hybrid DFT (HSE06) run on Ga vacancy plus 2 H near the interface of Al2O3 on GaN(0001), interface 1 (Al2O3 on Ga-polar GaN(0001)), 3.4 Å into the GaN (remark: one site in one model; not checked against measurements) finished: binding energy (positive if bound) relative to 2 separate atoms of interstitial H 5.1 Å into the GaN (Fermi level at the CBM of GaN) = 6.17 eV